Computed values

Compound & Space group & System & Method & Result \\
\hline
BaRh$_3$B$_2$ & P6/mmm & biaxially strained by -1% in the (0001) plane & DFT-r2SCAN & a-axis length 5.685 Å; cell parameter along the c axis 2.974 Å; crystallographic density D$_x$ 9.328 g/cc; average nearest-neighbor distance 2.341 Å; minimum distance from Rh to its nearest neighbors 2.215 Å; longest center-to-vertex distance in the Rh coordination polyhedron 2.215 Å \\
V$_3$Mo$_2$ & R$\bar{3}$m & - & DFT-r2SCAN & a-axis length 4.240 Å; cell parameter along the c axis 13.60 Å; crystallographic density D$_x$ 8.109 g/cc; average nearest-neighbor distance 2.595 Å; minimum distance from Mo to its nearest neighbors 2.589 Å; longest center-to-vertex distance in the Mo coordination polyhedron 2.711 Å \\